DFT results

Q: What does r2SCAN ΔSCF on r2SCAN+rVV10 geometries give for a C atom (in C2H6Ga; bonded to 3 H and Ga; one of 2 alike) of the adsorbed product of the step Si-H* + GaMe3 → Si-GaMe2* + CH4 on H/Si0.5Ge0.5(100)-(2×1) with two H per dimer, one on each atom (at a coverage of 0.82/nm²) (remark: its lab check passed, but had no case like this; one random arrangement of the alloy; the product may have lower forms)?
A: The C 1s core-level binding energy (CLBE, from the surface's pre-adsorption vacuum level, aligned to one measured peak) is 288.54 eV.

Task: estimate the RPBE ΔSCF on r2SCAN+rVV10 geometries result for a C atom (in C5HF6O2; bonded to O and 2 C, and to Ta of the surface; one of 2 alike) of reacted hexafluoroacetylacetone (enol) (split into C5HF6O2 (on Ta) and H (on Ta)) on bare θ-TaN(0001), ending in Ta (coverage 1.12 per nm²) (remark: its lab check passed, but had no case like this; the surface is metastable, as it has a lower form; other products may be lower).
Answer: C 1s binding energy (referenced to the Fermi level, calibrated to one measured line) 285.20 eV

Q: What does r2SCAN ΔSCF on r2SCAN+rVV10 geometries give for a C atom (in C2H7NOSb; bonded to 3 H and N; C-N 1.47 Å) of the adsorbed product of the step O-Sb(NMe2)2* + H2O → O-Sb(NMe2)(OH)* + HNMe2 (earlier: Sb(NMe2)3 binds at O-H and loses NMe2 as HNMe2) on (101) surface of α-cristobalite SiO2 with a single-silanol density of 4.9 nm⁻² (at a coverage of 0.61/nm²) (remark: its lab check passed, but had no case like this; the product may have lower forms; less sure, as electrons probably drifted into a level that the hole pulls down)?
A: The C 1s core-level binding energy (CLBE, from the surface's pre-adsorption vacuum level, aligned to one measured peak) is 291.87 eV.

Task: estimate the HSE06 ΔSCF on r2SCAN+rVV10 geometries result for a C atom (in C11H19O2Ti; bonded to 3 H and C; 4.4 Å above the adsorbate-free surface's top heavy atom; one of 3 alike) of the adsorbed product of the step O-Ti(C5Me5)(OMe)2* + H2O → O-Ti(C5Me5)(OH)(OMe)* + MeOH (earlier: Ti(C5Me5)(OMe)3 binds at O-H and loses OMe as MeOH) on hydroxyl-covered anatase TiO2(001) with a terminal OH density of 4.7 × 10¹⁴ cm⁻² (at a coverage of 0.78/nm²) (remark: its lab check passed, but had no case like this; the real surface's full reconstruction is left out; the product may have lower forms).
Answer: C 1s core-level binding energy (CLBE, from the surface's pre-adsorption vacuum level, aligned to one measured peak) 291.33 eV

Q: What does r2SCAN ΔSCF on r2SCAN+rVV10 geometries give for a C atom (in C5O5W; bonded to O and W; one of 5 alike) of the adsorbed product of the step W(CO)6 → W(CO)5* + CO* on clean Al(111) surface (at a coverage of 0.91/nm²) (remark: its lab check passed, but had no case like this; the product may have lower forms)?
A: The C 1s binding energy (referenced to the Fermi level, calibrated to one measured line) is 286.24 eV.

Q: What does RPBE ΔSCF on r2SCAN+rVV10 geometries give for a C atom (bonded to H, 2 C and Ru; one of 2 alike) of intact adsorbed tricarbonyl(1,3-cyclohexadiene)ruthenium on clean Cu(111) surface (at a coverage of 1.14/nm²) (remark: its lab check passed, but had no case like this; partly dissociated, with a bond stretched by over 18%; at best metastable, as a reacted form is lower)?
A: The C 1s binding energy (referenced to the Fermi level, calibrated to one measured line) is 284.23 eV.

Task: estimate the r2SCAN ΔSCF on r2SCAN+rVV10 geometries result for a C atom (in C10H14IrO4; bonded to H and 2 C; C-C 1.40 to 1.42 Å) of the adsorbed product of the step O-H* + Ir(acac)3 → O-Ir(acac)2* + Hacac on hydroxylated α-Al2O3(0001) termination with 15.3 μ-OH/nm² (at a coverage of 0.73/nm²) (remark: its lab check passed, but had no case like this; the product may have lower forms).
Answer: C 1s core-level binding energy (CLBE, from the surface's pre-adsorption vacuum level, aligned to one measured peak) 287.61 eV

Q: What does r2SCAN ΔSCF on r2SCAN+rVV10 geometries give for a C atom (bonded to 3 H and Al; C-Al 1.98 Å) of intact adsorbed AlMe2Cl on β-Si3N4(10-10) with 4.5 NH2 and 4.5 NH per nm² (coverage 0.76 per nm²) (remark: its lab check passed, but had no case like this)?
A: The C 1s core-level binding energy (CLBE, from the surface's pre-adsorption vacuum level, aligned to one measured peak) is 287.77 eV.